Computed values

r2SCAN gives Tl2MgPu3O12 [C2/m] a me*[010] of 3.1 m0 and an effective electron mass at 5° to the ab-plane normal of 30 m0. r²SCAN+rVV10 predicts that Tl2Pu2TiS6 [C2/m] has a me*[010] of 0.77 m0, an effective mass of electrons at an angle of 5° to the crystallographic a axis of 2.0 m0 and an effective electron mass at 5° to the ab-plane normal of 21 m0. r²SCAN+rVV10 predicts that ZnInAlSe4 [I-4] has a mn* parallel to the (001) plane of 0.17 m0 and an effective electron mass in the c direction of 0.29 m0. r²SCAN+U+rVV10 gives Cs3Fe2Br9 [P63/mmc] a mn* parallel to the (001) plane of 6.7 m0 and an effective electron mass in the c direction of 25 m0. r²SCAN+rVV10 predicts that K2PbSnCl6 [R3] has a mn* parallel to the (001) plane of 1.4 m0 and an effective electron mass in the c direction of 1.4 m0. r2SCAN predicts that SrAg2Se2 [I4/mmm] has a mn* parallel to the (001) plane of 0.18 m0 and an effective electron mass in the c direction of 0.11 m0. r²SCAN+rVV10 predicts that C10H10N4 [P-1] has an electron effective mass at 3° from the c axis of 1.3 m0, an electron effective mass at 10° from the b axis of 13 m0 and an effective mass of electrons at an angle of 8° to the normal of the (100) plane of 17 m0. r2SCAN predicts that SiO2 [C222] has an effective electron mass in the c direction of 0.57 m0, a me* along a of 0.64 m0 and a me*[010] of 0.71 m0. When SiO2 (amorphous) is measured, the electron mass is 0.5 m_e (film, tunnelling effective mass, thermally grown thin oxide, Fowler-Nordheim tunnelling).